{"formula": "ordered Ga₀.₅Al₀.₅P", "sg": "R3m, #160", "case": "(112̄0) slab, 9.6 Å film", "xc": "PBE", "remark": "doubtful: it includes the strain energy of another functional's geometry", "surface formation energy [J/m2]": 0.85}
{"formula": "ordered InSb₀.₂₅As₀.₇₅", "sg": "Cm, #8", "xc": "optB88-vdW", "calculated E_gap [eV]": 0.00}
{"formula": "L12 Pt₃Ni", "sg": "Pm3̄m, #221", "case": "(111) slab, 9.0 Å film", "xc": "PBE", "remark": "not the ground state", "work function φ [eV]": 5.49}
{"formula": "Co1 Hf1 Ni1 Si2", "sg": "C2/m, #12", "case": "neutral Si monovacancy (V_Si) (next to 1 Co, 3 Ni and 1 Si), 30-atom cell, from the pure elements", "xc": "PET-OMat-S (machine-learned potential)", "defect formation enthalpy ΔHf [eV]": 2.51}